With harmonic transition-state theory on RPBE//rev-vdW-DF2, we obtain for the reaction Mo(CH2CHCH2)Cp(CO)2* → Mo(CH2CHCH)Cp(CO)2* + H* on Mo(110) (remark: it probably has a faster way to split) a log10 of the forward rate constant in s⁻¹ at 200 °C of 5.7, a log10 of the forward rate constant in s⁻¹ at 300 °C of 7.2, a log10 of the forward rate constant in s⁻¹ at 400 °C of 8.2, a base-10 logarithm of the per-site reverse rate constant in s⁻¹ at 300 °C and unit coverages of -4.0 and a base-10 logarithm of the reactive sticking coefficient at 300 °C of 0.0.

Calculations on the reaction HN(CH3)2* → CH3NHCH2* + H* on Ru(0001) with harmonic transition-state theory on optB88-vdW//rev-vdW-DF2 (remark: the same calculation in rev-vdW-DF2 missed its lab check on barriers) yield a log10 of the forward rate constant in s⁻¹ at 200 °C of 6.0, a log10 of the forward rate constant in s⁻¹ at 300 °C of 7.1, a log10 of the forward rate constant in s⁻¹ at 400 °C of 7.9, a base-10 logarithm of the per-site reverse rate constant in s⁻¹ at 300 °C and unit coverages of 4.9 and a base-10 logarithm of the reactive sticking coefficient at 300 °C of 0.0.